Calculated properties

Within r²SCAN with semicore states, a Zn atom (bonded to 4 O at 1.94 to 2.06 Å) (the lower in coupling of 2 such) in low-density amorphous InGaZnO4 (5.24 g/cm³) (melt-quench model no. 4, without defects) (remark: such values missed their lab check; a learned potential made the glass) is found to have a quadrupole coupling C_Q of ⁶⁷Zn of 11.9 MHz.